Calculated properties

Within DFT-HSE06, ScNbO4 [C2/m] is found to have a heat of formation of -3.23 eV per atom. PtS [P42/m] ((001) biaxial strain, ε∥ = +1.5%, ε⊥ = 0) was studied in DFT-PBEsol, where its lowest zone-centre optic mode frequency (negative when imaginary) equals 67.95 cm⁻¹. Within optPBE-vdW, Be2Cd2SeTe3 [Fmm2] is found to have a harmonic average of the effective mass of holes over crystal directions of 0.249 m_0, a Hill shear modulus of 21.29 GPa, a VRH Young's modulus of 55.40 GPa, a Poisson's ratio from the Hill-averaged bulk and shear moduli of 0.301 and a speed of sound (longitudinal, polycrystalline) of 3.766 km/s. Within DFT-r2SCAN, Mo4Se7S [Cm] (remark: doubtful: it includes the strain energy of another functional's geometry) is found to have a heat of formation of -0.67 eV per atom. MgBeSn2P4 [I-4] was studied in MS1, where its heat of formation equals -0.31 eV per atom. Within PET-OMat-S (machine-learned potential), ScTiMn4 [F-43m] (remark: without LO-TO splitting) is found to have a highest Γ-point phonon frequency of 346 cm⁻¹. Within DFT-PBEsol, BeTe [F-43m] ((110) biaxial strain, ε∥ = +2.4%, ε⊥ = 0) is found to have a strain energy Es of 10.76 meV atom⁻¹ and a half-trace of the in-plane stress tensor (compression negative) of 3.309 GPa. InGa2Te2Se [Cm] (-3% (001) biaxial strain) was studied in r2SCAN+D3(BJ), where its d_max from Se to its first coordination shell equals 2.648 Å.